DFT results

## ilinskite (NaCu$_{5}$O$_{2}$(SeO$_{3}$)$_{2}$Cl$_{3}$)
r2SCAN+U results
formation energy per atom: -0.98 eV/atom

## ZnBeO$_{2}$ [Pna2$_{1}$]
HSEsol results
formation energy per atom: -2.24 eV/atom